C40 VSi2 | DFT-r2SCAN | V 3d orbital occupancy per atom: 4.2 | mean energy of the filled vanadium 3d states measured from the Fermi level: -2.13 eV | Si 3p orbital occupancy per atom: 2.8 | mean energy of the filled silicon 3p states measured from the Fermi level: -4.81 eV
tetragonal CaNi2AsP (I4mm, No. 107) | DFT-r2SCAN | Ni 3d orbital occupancy per atom: 8.9 | mean energy of the filled nickel 3d states measured from the Fermi level: -2.19 eV | As 4s orbital occupancy per atom: 1.7 | mean energy of the filled arsenic 4s states measured from the Fermi level: -12.12 eV | As 4p orbital occupancy per atom: 4.0 | mean energy of the filled arsenic 4p states measured from the Fermi level: -4.41 eV
hexagonal CuIn3Ga3Ge2 (P-62m, No. 189) | DFT-r2SCAN | Ge 4p orbital occupancy per atom: 2.7 | mean energy of the filled germanium 4p states measured from the Fermi level: -3.42 eV
tetragonal Sr2La4Sb3O2 (I4/mmm, No. 139) | r2SCAN+rVV10 | Sb 5p orbital occupancy per atom: 4.1 | mean energy of the filled antimony 5p states measured from the Fermi level: -2.53 eV | O 2p orbital occupancy per atom: 4.8 | mean energy of the filled oxygen 2p states measured from the Fermi level: -4.97 eV
Y3PtIn5 (P-62m) | DFT-r2SCAN | In 5p orbital occupancy per atom: 2.3 | mean energy of the filled indium 5p states measured from the Fermi level: -2.89 eV
monoclinic Hf2Nb4C3S3 (C2/c, No. 15) | DFT-r2SCAN | Hf 5d orbital occupancy per atom: 3.0 | Nb 4d orbital occupancy per atom: 4.1 | mean energy of the filled niobium 4d states measured from the Fermi level: -3.85 eV | C 2p orbital occupancy per atom: 3.3 | mean energy of the filled carbon 2p states measured from the Fermi level: -4.56 eV | S 3p orbital occupancy per atom: 4.6
RaCaGe (P4/nmm) | DFT-r2SCAN | Ge 4s orbital occupancy per atom: 1.7 | normalized first moment of the occupied Ge 4s projected density of states about the VBM: -7.07 eV | Ge 4p orbital occupancy per atom: 4.4 | normalized first moment of the occupied Ge 4p projected density of states about the VBM: -0.82 eV
orthorhombic La3SnTe2 (Immm, No. 71) | r2SCAN+rVV10 | La 5d orbital occupancy per atom: 2.1 | mean energy of the filled lanthanum 5d states measured from the Fermi level: -2.65 eV | La 4f orbital occupancy per atom: 0.2 | mean energy of the filled lanthanum 4f states measured from the Fermi level: -1.93 eV | Sn 5s orbital occupancy per atom: 1.4 | mean energy of the filled tin 5s states measured from the Fermi level: -6.92 eV
monoclinic La4Sn5Ge2 (P2/m, No. 10) | DFT-r2SCAN | Sn 5p orbital occupancy per atom: 2.6 | mean energy of the filled tin 5p states measured from the Fermi level: -2.47 eV | Ge 4s orbital occupancy per atom: 1.4 | mean energy of the filled germanium 4s states measured from the Fermi level: -8.70 eV | Ge 4p orbital occupancy per atom: 2.7 | mean energy of the filled germanium 4p states measured from the Fermi level: -2.93 eV
rhombohedral Ca3LaTl4 (R-3m, No. 166) | DFT-r2SCAN | Tl 6p orbital occupancy per atom: 2.5 | mean energy of the filled thallium 6p states measured from the Fermi level: -1.53 eV
rhombohedral EuY2Cu2Al7 (R-3m, No. 166) | DFT-r2SCAN | Cu 3d orbital occupancy per atom: 9.7 | mean energy of the filled copper 3d states measured from the Fermi level: -3.58 eV | Al 3p orbital occupancy per atom: 2.3 | mean energy of the filled aluminum 3p states measured from the Fermi level: -3.14 eV
EuHf(AsO4)2 (C2) | DFT-r2SCAN | As 4s orbital occupancy per atom: 0.5 | normalized first moment of the occupied As 4s projected density of states about the VBM: -12.64 eV | As 4p orbital occupancy per atom: 1.1 | normalized first moment of the occupied As 4p projected density of states about the VBM: -8.99 eV | O 2p orbital occupancy per atom: 4.7 | normalized first moment of the occupied O 2p projected density of states about the VBM: -6.51 eV
rhombohedral KAg2YF6 (R3, No. 146) | DFT-r2SCAN | K 3p orbital occupancy per atom: 6.0 | normalized first moment of the occupied K 3p projected density of states about the VBM: -11.19 eV | Ag 4d orbital occupancy per atom: 10 | normalized first moment of the occupied Ag 4d projected density of states about the VBM: -0.71 eV | Y 4d orbital occupancy per atom: 1.0 | normalized first moment of the occupied Y 4d projected density of states about the VBM: -4.07 eV
tetragonal Fr2MnF5 (P4/mmm, No. 123) | r2SCAN+U | Mn 3d orbital occupancy per atom: 4.8 | normalized first moment of the occupied Mn 3d projected density of states about the VBM: -3.31 eV | F 2p orbital occupancy per atom: 5.7 | normalized first moment of the occupied F 2p projected density of states about the VBM: -3.20 eV
rhombohedral TlNbO3 (R-3, No. 148) | r2SCAN+rVV10 | Tl 6s orbital occupancy per atom: 1.7 | normalized first moment of the occupied Tl 6s projected density of states about the VBM: -3.49 eV | Tl 6p orbital occupancy per atom: 0.6 | normalized first moment of the occupied Tl 6p projected density of states about the VBM: -3.68 eV | Nb 4d orbital occupancy per atom: 2.5 | normalized first moment of the occupied Nb 4d projected density of states about the VBM: -4.63 eV
hexagonal Ce5Sn3 (P63/mcm, No. 193) | DFT-r2SCAN | Sn 5p orbital occupancy per atom: 2.9 | mean energy of the filled tin 5p states measured from the Fermi level: -1.56 eV
UOS (P4/nmm) | DFT-r2SCAN | S 3p orbital occupancy per atom: 4.5 | mean energy of the filled sulfur 3p states measured from the Fermi level: -3.11 eV
δ-Pd2Al3 | DFT-r2SCAN | Pd 4d orbital occupancy per atom: 9.3 | mean energy of the filled palladium 4d states measured from the Fermi level: -4.31 eV | Al 3p orbital occupancy per atom: 2.1 | mean energy of the filled aluminum 3p states measured from the Fermi level: -3.71 eV
hexagonal BaRhZn (P-6m2, No. 187) | DFT-r2SCAN | Ba 5p orbital occupancy per atom: 6.0 | mean energy of the filled barium 5p states measured from the Fermi level: -13.46 eV | Rh 4d orbital occupancy per atom: 9.0 | mean energy of the filled rhodium 4d states measured from the Fermi level: -1.53 eV | Zn 3d orbital occupancy per atom: 10 | mean energy of the filled zinc 3d states measured from the Fermi level: -7.03 eV
Ni2Te3O8 (C2/c) | r2SCAN+U | O 2p orbital occupancy per atom: 5.1 | normalized first moment of the occupied O 2p projected density of states about the VBM: -3.13 eV
cubic Sc6Al2C (Fm-3m, No. 225) | DFT-r2SCAN | Sc 3d orbital occupancy per atom: 1.8 | mean energy of the filled scandium 3d states measured from the Fermi level: -1.75 eV | Al 3p orbital occupancy per atom: 2.8 | mean energy of the filled aluminum 3p states measured from the Fermi level: -1.87 eV | C 2p orbital occupancy per atom: 3.4 | mean energy of the filled carbon 2p states measured from the Fermi level: -3.18 eV
Ba2MgPd4Ge3 (P-4m2) | DFT-r2SCAN | Ba 5p orbital occupancy per atom: 6.0 | mean energy of the filled barium 5p states measured from the Fermi level: -13.37 eV | Pd 4d orbital occupancy per atom: 9.4 | mean energy of the filled palladium 4d states measured from the Fermi level: -3.27 eV | Ge 4s orbital occupancy per atom: 1.6 | mean energy of the filled germanium 4s states measured from the Fermi level: -8.51 eV
monoclinic Ba8RhZn2 (C2/m, No. 12) | r2SCAN+rVV10 | Ba 5p orbital occupancy per atom: 6.0 | mean energy of the filled barium 5p states measured from the Fermi level: -14.43 eV | Rh 4d orbital occupancy per atom: 9.1 | mean energy of the filled rhodium 4d states measured from the Fermi level: -2.11 eV | Zn 3d orbital occupancy per atom: 10 | mean energy of the filled zinc 3d states measured from the Fermi level: -7.36 eV
trigonal Sc3SnCN (P-3m1, No. 164) | DFT-r2SCAN | C 2p orbital occupancy per atom: 3.4 | mean energy of the filled carbon 2p states measured from the Fermi level: -1.22 eV | N 2p orbital occupancy per atom: 4.3 | mean energy of the filled nitrogen 2p states measured from the Fermi level: -4.01 eV